First-principles data

HISS predicts that the (001) La1 S3 Y1 surface (P2_1/m) (15.6 Å slab) has an electron affinity of 4.3 eV. LDA gives Hf on the Ga site in full-Heusler FeCo2Ga (25% Hf-doped) a density of states within about 0.4 eV of the Fermi level of 0.848 states/eV per atom, a spin polarisation near the Fermi level of -51.64 %, a net spin moment of the cell of 19.23 μB and a largest spin moment on one atom of 2.757 μB. HISS predicts that the (11-20) Cu1 P1 Y1 surface (P-6m2) (7.8 Å slab) has a calculated band gap of 0.0 eV. r2SCAN+D3(BJ)-ATM predicts that HfSn2S3Se3 (R3) has a mean electron mass of 0.50 m_e. r2SCAN predicts that the (100) S1 Sb1 U1 surface (P4/nmm) (4.0 Å slab) has a net moment of 1.0 μB/atom. HSE06 gives Bi on the Te site (site 5 of 6) in ordered Cd0.375Zn0.625Te (Pmm2) (1 of 16 replaced) (remark: doubtful) a calculated widest gap near the Fermi level of 1.019 eV. HSE06 predicts that the (001) Ca2 Ga1 Pd6 surface (C2/m) (17.6 Å slab) (remark: doubtful: it includes the strain energy of another functional's geometry) has a surface energy of 0.9 J/m2. r2SCAN gives Hf on the Cu site in chalcopyrite CuAlTe2 (1 of 10 replaced) (remark: doubtful: the moment doesn't fit the electron count, so bands are partly filled on this k-mesh) a calculated widest gap near the Fermi level of 0.652 eV and a calculated gap between filled and empty levels of 0.000 eV. Experiment gives undoped CuAlTe2 (I-42d) a band gap of 2.06 eV (approximate). r2SCAN gives K1 N2 Ta1 (I-42d) an energy of formation of -1.1 eV/atom. HSE06 predicts that Ge2Bi2Te5 (P1) has a calculated widest gap near the Fermi level of 0.565 eV and a calculated gap between filled and empty levels of 0.565 eV. r2SCAN+D3(BJ) predicts that Te substituting for I (next to 1 Bi, 4 I, 4 O and 4 Y) in a sheet of YBiO2I2 (1 in 8) (remark: doubtful) has a work function of 6.4 eV. PET-OMat-S (machine-learned potential) gives Hf on the Ta site in Rh1 Ta1 (P4/nmm) (1 of 16 replaced) a substitution energy of -0.3 eV. PBEsol predicts that a neutral La-on-Au antisite in Au2 Cu4 La3 (C2/m) (relative to the pure elements, supercell of 27 atoms) has a defect formation energy of 2.1 eV. r2SCAN gives Ga on the Sn site in B1 Rh3 Sn1 (I4/mcm) (1 of 6 replaced) a density of states within about 0.4 eV of the Fermi level of 0.493 states/eV per atom. SOGGA gives Au1 Br4 Na5 (C2/m) an energy of formation of -1.3 eV/atom. DD-RSH-CAM predicts that Mg on the Al site in Al1 O4 V1 (P2/c) (1 of 4 replaced) has a calculated widest gap near the Fermi level of 2.644 eV, a calculated gap between filled and empty levels of 2.644 eV, a net spin moment of the cell of 1 μB and a largest spin moment on one atom of 0.491 μB. MS0 predicts that ZnHgGeTe4 (C2) (remark: doubtful: it includes the strain energy of another functional's geometry) has an energy of mixing from Hg2GeTe4 and Zn2GeTe4 in the I-4 structure of 9.663 meV/atom. r2SCAN gives the (100) Cs2 H4 Pd1 surface (P4_2/mnm) (9.2 Å slab) an ionization energy of 4.2 eV. PBEsol gives Ge2 Hf1 Nb1 Pt2 (Pmn2_1) an energy of formation of -0.8 eV/atom. PBEsol predicts that ScInAlN3 (C2/c) has a lowest optical phonon at the zone centre (negative if imaginary) of 43.41 cm⁻¹. PBEsol gives the (10-11) surface of PtAg2 (P-3m1) (4.6 Å film) a density of states within about 0.2 eV of the Fermi level of 0.480 states/eV per atom. HSE06 gives neutral interstitial C in Al1 Lu1 Pt1 (Pnma) (supercell of 24 atoms) a density of states within about 0.4 eV of the Fermi level of 0.345 states/eV per atom. r2SCAN predicts that As3 Sc8 Se1 Te3 (R-3m) has a density of states within about 0.4 eV of the Fermi level of 0.518 states/eV per atom. r2SCAN predicts that the neutral In self-interstitial in Ag1 Cl6 In1 Li2 (R3) (relative to the pure elements, supercell of 30 atoms) has a defect formation energy of 1.6 eV.